r²SCAN gives cleavage along a (0001) plane doped with Cu at Ru sites in Ru [#194] (7.9 Cu per nm² or 1 per 2 primitive cells of the plane, neutral cell, cut between atomic planes 2.13 Å apart) (remark: r2SCAN probably overstates the clean faces' magnetism) a rigid separation energy (at a rigid opening of 2.2 Å) of 4.389 J/m² and a rigid separation energy (rigidly separated, far apart) of 4.803 J/m².
r²SCAN gives cleavage along a (111) plane doped with Y at Rh sites in Rh [#225] (4.0 Y per nm² or 1 per 4 primitive cells of the plane, neutral cell, cut between atomic planes 2.19 Å apart) (remark: r2SCAN probably overstates the clean faces' magnetism) a rigid separation energy (at a rigid opening of 2.2 Å) of 3.792 J/m² and a rigid separation energy (rigidly separated, far apart) of 4.150 J/m².